Computed values

cubic molybdenum (Im-3m), defect pair of silicon and off-center fluorine, each replacing one molybdenum atom,, cell with 108 lattice sites, actual separation 2.65 Å, nominal site separation 2.73 Å, no bridging host atom, F 4-fold coordinated to Mo
functional: DFT-r2SCAN
closest F-Mo contact: 2.18 Å
displacement of F from the ideal lattice site: 1.06 Å